First-principles data

amorphous InGaZnO4 of low density (4.75 g/cm³), O atom (neighbours Zn at 1.83 Å (which has 3 O), Zn at 1.94 Å (4 O), In at 2.03 Å (5 O)), defect-free, quenched sample 2 by LAK ΔSCF on r²SCAN geometries (remark: not checked against measurements; a learned potential made the glass) → ΔBE(O 1s) relative to the O mean in the defect-free film -0.65 eV